Calculated properties

| Compound | Symmetry | Theory | Lowest Γ-point phonon frequency excluding acoustic modes (imaginary reported as negative) [cm^-1] |
|---|---|---|---|
| In3P2As | Imm2 | DFT (PBE) | 57.14 |
| InSbSeTe2 | R3m | PET-MAD-S 1.6+D3(BJ) (machine-learned potential) | 36.70 |
| InGaSb2 | P3m1 | MACE-MPA-0 (machine-learned potential) | 42.86 |
| CdZn3S2Se2 | P3m1 | Stillinger-Weber (force field) | 52.95 |